r²SCAN+rVV10 on rev-vdW-DF2 geometries run on uncoated AlN(10-10) substrate, ordered monolayer of the carboxylic acid C5H10O2 (R-COOH → RCOO* + H*, R = butyl, H* on a surface anion), 3.24 molecules/nm², 1 per cell (remark: not checked against measurements) finished: reaction energy per molecule (from the uncoated surface and the gas, negative if favourable) = -5.11 eV
rev-vdW-DF2 run on bare wurtzite ZnO(10-10), ordered monolayer of the phosphonic acid C11H23O3P (R-PO(OH)2 → RPO3H* + H*, R = undec-10-enyl, H* on a surface anion), 3.98 molecules per nm², 2 per cell (remark: not checked against measurements; a proton has passed between the heads, so the equation gives their average form) finished: reaction energy per molecule (from the uncoated surface and the gas, negative if favourable) = -3.64 eV, reaction energy per area (from the uncoated surface and the gas, negative if favourable) = -14.5 eV/nm²
rev-vdW-DF2 run on bare anatase TiO2(101), ordered monolayer of the thiol C6H6S (R-SH → RS* + H*, R = phenyl, H* on a surface anion), 5.17 molecules per nm², 2 per cell (remark: not checked against measurements; not every molecule is bonded to the surface; protons moved, so the layer isn't quite the equation's product) finished: reaction energy per molecule (from the uncoated surface and the gas, negative if favourable) = -0.74 eV, reaction energy per area (from the uncoated surface and the gas, negative if favourable) = -3.8 eV/nm²
rev-vdW-DF2 run on clean platinum (111) surface, ordered monolayer of the phosphonic acid C11H25O4P (R-PO(OH)2 → RPO3H* + ½ H2, R = 11-hydroxyundecyl), 5 molecules/nm², 1 per cell (remark: not checked against measurements; includes a rearrangement of the surface) finished: reaction energy per molecule (from the uncoated surface and the gas, negative if favourable) = -1.73 eV, reaction energy per area (from the uncoated surface and the gas, negative if favourable) = -8.6 eV/nm²